Computed values

Compound & Symmetry & Case & Method & DD-RSH-CAM donor transition level below the conduction band minimum [eV] & Depth of the deepest CTL from the closest band edge (DD-RSH-CAM functional) [eV] \\
\hline
monoclinic AgZnGaTe₃ & Cm & antisite Ga on the Ag sublattice & the study of a defect in DD-RSH-CAM (in r2SCAN+rVV10's lattice) & 0.49 & 0.49 \\